Simulation summary

| Compound | Space group | Functional | Calculated absorption onset energy minus bandgap [eV] | Absorption threshold for vertical transitions at α = 10 μm⁻¹ [eV] | Direct absorption coefficient at 589 nm [per μm] | Ideal solar conversion efficiency of a 0.5 micron thick PV cell without phonon-assisted absorption [%] |
|---|---|---|---|---|---|---|
| ScBi₃Se₆ | P2₁/m | r2SCAN shifted to the HSE06 gap + spin-orbit coupling | 0.28 | 1.52 | 31 | 15.4 |